Formula, Space group, Case, Theory, Computed optical absorption edge minus bandgap (with SOC) [eV], SOC-included refractive index at a wavelength of 589 nm, Optical birefringence at λ = 589 nm with spin-orbit interaction
LiBiSiO4, Pnma, "gap: HSE06, wavelength: 589, thickness: 500", "an independent-particle absorption spectrum with spin-orbit coupling (r2SCAN, with HSE06's shift)", 0.20, 2.07, 0.084
YAgTe2, P-421m, "gap: G0W0, wavelength: 589, thickness: 500", "an independent-particle absorption spectrum with spin-orbit coupling (r2SCAN, with G0W0's shift)", 0.21, 3.48, 0.110